Relaxed structures from a DFT study of the reaction RuCl4* → RuCl3* + Cl* on Al-terminated RuAl(100) precovered with 6.5 CH3 per nm²

They can include metastable forms and reference structures, such as a clean host or a free molecule. Learned potentials proposed many of the starting structures, and made any amorphous part.

A slab (Al48C7H21Ru36), relaxed in rev-vdW-DF2 with the first 48 atoms held:
112
Lattice="10.7907 0 0 -4.1503 9.9606 0 0 0 25" pbc="T T F"
Al 0 0 6
Al 4.15 0.83 6
Al 8.3 1.66 6
Al 1.66 2.49 6
Al 5.81 3.32 6
Al -0.83 4.15 6
Al 3.32 4.98 6
Al 7.471 5.81 6
Al 0.83 6.64 6
Al 4.98 7.471 6
Al -1.66 8.3 6
Al 2.49 9.131 6
Ru 2.075 0.415 7.496
Ru 6.225 1.245 7.496
Ru -0.415 2.075 7.496
Ru 3.735 2.905 7.496
Ru 7.886 3.735 7.496
Ru 1.245 4.565 7.496
Ru 5.395 5.395 7.496
Ru -1.245 6.225 7.496
Ru 2.905 7.056 7.496
Ru 7.055 7.886 7.496
Ru 0.415 8.716 7.496
Ru 4.565 9.546 7.496
Al 0 0 8.993
Al 4.15 0.83 8.993
Al 8.3 1.66 8.993
Al 1.66 2.49 8.993
Al 5.81 3.32 8.993
Al -0.83 4.15 8.993
Al 3.32 4.98 8.993
Al 7.471 5.81 8.993
Al 0.83 6.64 8.993
Al 4.98 7.471 8.993
Al -1.66 8.3 8.993
Al 2.49 9.131 8.993
Ru 2.075 0.415 10.489
Ru 6.225 1.245 10.489
Ru -0.415 2.075 10.489
Ru 3.735 2.905 10.489
Ru 7.886 3.735 10.489
Ru 1.245 4.565 10.489
Ru 5.395 5.395 10.489
Ru -1.245 6.225 10.489
Ru 2.905 7.056 10.489
Ru 7.055 7.886 10.489
Ru 0.415 8.716 10.489
Ru 4.565 9.546 10.489
Al 0 0.002 11.954
Al 4.164 0.847 11.979
Al 8.305 1.682 11.988
Al 1.686 2.514 11.975
Al 5.827 3.312 11.997
Al -0.838 4.159 11.996
Al 3.315 4.992 12.012
Al 7.463 5.79 12.007
Al 0.815 6.633 11.994
Al 4.964 7.434 11.973
Al -1.654 8.291 11.964
Al 2.473 9.128 11.981
Ru 2.074 0.422 13.504
Ru 6.29 1.255 13.526
Ru -0.413 2.105 13.467
Ru 3.778 2.957 13.549
Ru 5.408 5.336 13.546
Ru -1.267 6.18 13.525
Ru 2.848 7.061 13.545
Ru 7.049 7.876 13.485
Ru 0.435 8.703 13.498
Ru 4.527 9.535 13.457
Ru 7.884 3.728 13.586
Ru 1.229 4.61 13.551
Al 10.757 0.004 14.723
Al 4.185 0.839 14.734
Al 1.67 2.527 14.747
Al 4.953 7.446 14.722
Al -1.643 8.279 14.733
Al 8.403 1.601 15.042
Al 5.859 3.269 15.126
Al -0.85 4.141 15.088
Al 3.313 5.021 15.1
Al 7.448 5.843 15.085
Al 0.767 6.653 15.091
Al 2.454 9.15 15.061
C 9.141 0.972 16.852
H 10.211 1.254 16.929
H 4.911 9.835 16.931
C 7.285 6.31 17.033
C 2.276 9.448 17.032
C 5.921 3.055 17.112
C -1.023 3.995 17.075
C 3.365 5.161 17.088
C 0.547 6.737 17.076
H 6.752 0.492 17.314
H 6.253 6.633 17.267
H -0.467 7.086 17.343
H -2.851 7.166 17.285
H 1.212 9.372 17.309
H 6.786 2.447 17.418
H 8.881 3.413 17.353
H 2.997 6.143 17.418
H 5.018 2.548 17.494
H -0.147 3.517 17.548
H -1.142 4.983 17.527
H 4.386 5.048 17.471
H 0.684 5.752 17.534
H 6.01 4.009 17.648
H 2.743 4.399 17.59
H 1.259 7.411 17.554
H 7.535 5.5 17.733
H 2.833 8.735 17.662
H 8.682 1.374 17.77
